| Formula | System | Theory | Remark | Result |
|---|---|---|---|---|
| clean β-Si3N4(10-10) surface | surface Si atom (bonded to 3 N, and to C of the adsorbate; 0.4 Å above the adsorbate-free surface's top heavy atom) beside intact adsorbed GaMe3, surface concentration Γ = 0.76 nm⁻² | r2SCAN ΔSCF on r2SCAN+rVV10 geometries | its lab check passed, but had no case like this; partly dissociated, with a bond stretched by over 18%; at best metastable, as a reacted form is lower | binding energy Eb of the silicon 2p3/2 level with respect to the vacuum level of the surface without adsorbates (calibrated to one measured line) 107.53 eV; silicon 2p3/2 core-electron binding energy shift (ΔCEBE) from the same level in the substrate 0.14 eV; Si 2p3/2 core-level shift excluding final-state screening, relative to the same line of the substrate 0.11 eV; relaxation contribution to the Si 2p3/2 chemical shift with respect to the substrate peak 0.03 eV |
| clean, dimerized Si0.5Ge0.5(100) with p(2x2) dimer buckling | surface Si atom (bonded to Si and 2 Ge, and to O of the adsorbate; 0.6 Å below the adsorbate-free surface's top heavy atom) beside reacted AlMe2(OiPr) (split into C4H10AlO (on Ge and Si) and CH3 (on Si)), surface concentration Γ = 0.82 nm⁻² | HSE06 ΔSCF on r2SCAN+rVV10 geometries | its lab check passed, but had no case like this; one random arrangement of the alloy; other products may be lower | binding energy Eb of the silicon 2p3/2 level with respect to the vacuum level of the surface without adsorbates (calibrated to one measured line) 105.15 eV; silicon 2p3/2 core-electron binding energy shift (ΔCEBE) from the same level in the substrate 0.93 eV |
| Si(100)-(2×1), with one H on each dimer atom | surface Si atom (bonded to 4 Si, and to Cu of the adsorbate; 1.2 Å below the adsorbate-free surface's top heavy atom) beside the adsorbed product of the step Si-H* + Cu(hfac)2 → Si-Cu(hfac)* + Hhfac, coverage 0.85 per nm² | HSE06 ΔSCF on r2SCAN+rVV10 geometries | its lab check passed, but had no case like this; the product may have lower forms | binding energy Eb of the silicon 2p3/2 level with respect to the vacuum level of the surface without adsorbates (calibrated to one measured line) 104.22 eV; silicon 2p3/2 core-electron binding energy shift (ΔCEBE) from the same level in the substrate 0.31 eV |
| SiO2(101) (α-cristobalite, OSiMe3: 2.4 nm⁻², OH: 2.4 nm⁻²) | Si atom (bonded to 2 F, and to O of the surface) of intact adsorbed SiF2, surface concentration Γ = 0.61 nm⁻² | HSE06 ΔSCF on r2SCAN+rVV10 geometries | its lab check passed, but had no case like this; one of several forms of this termination; at best metastable, as a reacted form is lower | binding energy Eb of the silicon 2p3/2 level with respect to the vacuum level of the surface without adsorbates (calibrated to one measured line) 107.64 eV; silicon 2p3/2 core-electron binding energy shift (ΔCEBE) from the same level in the substrate -0.22 eV |